First-principles data

Compound	System	Method	Remark	Result
2H-stacked WSe2 (P63/mmc) in which manganese substitutes for 4.17% of the tungsten atoms (impurity density 6.7×10²⁰ cm⁻³)	bulk, supercell with neutral dopants, fixed undoped r2SCAN+rVV10 lattice, Wyckoff site symmetry mm2, spin-orbit coupling omitted	r2SCAN on r2SCAN+rVV10 geometries	not checked against measurements; another form is close in energy, and other methods may prefer it; the valence band edge is ill-defined	calculated mean energy of the second-lowest majority-spin impurity band in the gap (above the valence band edge) 0.80 eV; calculated bottom of the second-lowest majority-spin impurity band in the gap (above the valence band edge) 0.58 eV; calculated top of the second-lowest majority-spin impurity band in the gap (above the valence band edge) 1.03 eV; filling of the second-lowest majority-spin impurity band in the gap 0.0 %; share on Mn of the second-lowest majority-spin impurity band in the gap 29 %; share on Mn's neighbors of the second-lowest majority-spin impurity band in the gap 28 %
InAlP2 (P-4m2) with C on 12.5% of the Al sites (1.4×10²¹ cm⁻³)	ordered alloy, periodic array of neutral dopants, at the undoped r2SCAN lattice, site symmetry m, no spin-orbit coupling	DFT (r2SCAN)	not checked against measurements; another form is close in energy, and other methods may prefer it; the valence band edge is ill-defined	calculated mean energy of the second-lowest majority-spin impurity band in the gap (above the valence band edge) 1.76 eV; calculated bottom of the second-lowest majority-spin impurity band in the gap (above the valence band edge) 1.36 eV; calculated top of the second-lowest majority-spin impurity band in the gap (above the valence band edge) 1.98 eV; filling of the second-lowest majority-spin impurity band in the gap 0.0 %; share on C of the second-lowest majority-spin impurity band in the gap 13 %; share on C's neighbors of the second-lowest majority-spin impurity band in the gap 29 %
zinc-doped 3C-SiC (F-43m) with [Zn_C] = 7.6×10²⁰ cm⁻³ (1.56% of that sublattice)	periodically repeated neutral dopants, lattice constants fixed at the undoped r2SCAN values, no SOC	TASK on r2SCAN geometries	not checked against measurements	calculated mean energy of the second-lowest majority-spin impurity band in the gap (above the valence band edge) 1.46 eV; calculated bottom of the second-lowest majority-spin impurity band in the gap (above the valence band edge) 1.30 eV; calculated top of the second-lowest majority-spin impurity band in the gap (above the valence band edge) 1.63 eV; filling of the second-lowest majority-spin impurity band in the gap 100 %; share on Zn of the second-lowest majority-spin impurity band in the gap 28 %; share on Zn's neighbors of the second-lowest majority-spin impurity band in the gap 27 %
P63mc AlN containing 3.0×10²¹ cm⁻³ of C_Al substitutional defects (6.25% of Al sites)	periodic array of neutral dopants, undoped r2SCAN lattice, site symmetry m, no SOC	TASK on r2SCAN geometries	not checked against measurements	calculated mean energy of the second-lowest majority-spin impurity band in the gap (above the valence band edge) 3.22 eV; calculated bottom of the second-lowest majority-spin impurity band in the gap (above the valence band edge) 3.07 eV; calculated top of the second-lowest majority-spin impurity band in the gap (above the valence band edge) 3.33 eV; filling of the second-lowest majority-spin impurity band in the gap 100 %; share on C of the second-lowest majority-spin impurity band in the gap 49 %; share on C's neighbors of the second-lowest majority-spin impurity band in the gap 33 %
2H-stacked WS2 (P63/mmc) in which iron substitutes for 4.17% of the tungsten atoms (impurity density 7.7×10²⁰ cm⁻³)	bulk layered host, neutral dopant superlattice, pristine r2SCAN+rVV10 lattice constants, dopant site symmetry -6m2, without spin-orbit coupling	LAK on r2SCAN+rVV10 geometries	not checked against measurements; another form is close in energy, and other methods may prefer it; the valence band edge is ill-defined	calculated mean energy of the second-lowest majority-spin impurity band in the gap (above the valence band edge) 0.69 eV; calculated bottom of the second-lowest majority-spin impurity band in the gap (above the valence band edge) 0.59 eV; calculated top of the second-lowest majority-spin impurity band in the gap (above the valence band edge) 0.74 eV; filling of the second-lowest majority-spin impurity band in the gap 0.0 %; share on Fe of the second-lowest majority-spin impurity band in the gap 5 %; share on Fe's neighbors of the second-lowest majority-spin impurity band in the gap 13 %